HSE06 hybrid DFT gives the (11-20) surface of Mg2YCu2Ge2 (space group R-3m) (10.5 Å film) an electronic density of states near the Fermi level (within about 0.2 eV) of 0.207 states/eV per atom. r2SCAN meta-GGA gives a (100)-oriented surface of TiCo3 (space group #139) (5.3 Å slab) (remark: doubtful) an electronic density of states near the Fermi level (within about 0.2 eV) of 0.992 states/eV per atom, a spin polarization around the Fermi energy of -26.55 % and a largest local magnetic moment (spin contribution) of 1.900 μB. r²SCAN+SOC predicts that InAl2PSb2 (space group #156) has an electronic density of states near the Fermi level (within about 0.2 eV) of 0.018 states/eV per atom. DFT (PBEsol) predicts that Rh4Ni (space group I4/m) has an electronic density of states near the Fermi level (within about 0.2 eV) of 1.479 states/eV per atom, a Voigt–Reuss–Hill shear modulus of 147.8 GPa, a Hill Young's modulus EH of 377.6 GPa, a single-crystal elastic constant C11 of 449.0 GPa, a single-crystal elastic constant C12 of 186.5 GPa and a single-crystal elastic constant C13 of 213.8 GPa. optB88-vdW gives a (10-10)-oriented surface of PdRhSe3 (space group #148) (7.3 Å slab) an electronic density of states near the Fermi level (within about 0.2 eV) of 0.580 states/eV per atom. SOGGA predicts that a (10-10)-oriented surface of Y3PdAl5 (space group #189) (12.1 Å slab) has an electronic density of states near the Fermi level (within about 0.2 eV) of 0.697 states/eV per atom. HSE06 hybrid DFT predicts that a (100)-oriented surface of Hf2RuSi2 (space group #127) (18.8 Å slab) has an electronic density of states near the Fermi level (within about 0.2 eV) of 0.342 states/eV per atom. DFT-LDA gives a (110)-oriented surface of FeRhCoGa (space group #216) (8.2 Å slab) an electronic density of states near the Fermi level (within about 0.2 eV) of 0.655 states/eV per atom, a spin polarization around the Fermi energy of -28.39 % and a largest local magnetic moment (spin contribution) of 2.962 μB. HSE06 hybrid DFT predicts that the (001) surface of Ta5W6Mo (space group Immm) (13.5 Å film) has an electronic density of states near the Fermi level (within about 0.2 eV) of 0.579 states/eV per atom. HSE12s gives a (101)-oriented surface of Ca2Mg3La (space group #123) (11.1 Å slab) an electronic density of states near the Fermi level (within about 0.2 eV) of 0.926 states/eV per atom. r2SCAN meta-GGA gives the (110) surface of B2 ScZn (space group Pm-3m) (9.3 Å film) an electronic density of states near the Fermi level (within about 0.2 eV) of 1.209 states/eV per atom. DFT (PBEsol) predicts that a (010)-oriented surface of PtNi2 (space group #12) (3.7 Å slab) has an electronic density of states near the Fermi level (within about 0.2 eV) of 1.667 states/eV per atom, a spin polarization around the Fermi energy of -60.58 % and a largest local magnetic moment (spin contribution) of 0.891 μB.